Calculated properties

When W$_{3}$OsAl$_{2}$Si$_{6}$ in P4/mmm is calculated with LDA, the depth of absorption at 30.4 nm by TDDFT is 29.8 nm, the depth of absorption at 58.4 nm by TDDFT is 15.0 nm, the reflectance at 30.4 nm by TDDFT is 0.23 % and the reflectance at 58.4 nm by TDDFT is 37.1 %. We ran LDA on Li3AlBr6 in R3 and found that its depth of absorption at 30.4 nm by TDDFT is 132.3 nm, its depth of absorption at 58.4 nm by TDDFT is 16.1 nm, its reflectance at 30.4 nm by TDDFT is 0.34 %, its reflectance at 58.4 nm by TDDFT is 6.4 % and its depth of absorption at 30.4 nm over that at 58.4 nm is 8.2. When EuS2 in P21/c is calculated with LDA, the depth of absorption at 30.4 nm by TDDFT is 32.2 nm, the depth of absorption at 58.4 nm by TDDFT is 17.2 nm, the reflectance at 30.4 nm by TDDFT is 0.75 %, the reflectance at 58.4 nm by TDDFT is 4.9 % and the depth of absorption at 30.4 nm over that at 58.4 nm is 1.9. We ran LDA on Os$_{2}$Rh in Cmcm and found that its depth of absorption at 30.4 nm by TDDFT is 17.6 nm, its depth of absorption at 58.4 nm by TDDFT is 3.6 nm, its reflectance at 30.4 nm by TDDFT is 1.63 % and its reflectance at 58.4 nm by TDDFT is 36.2 %.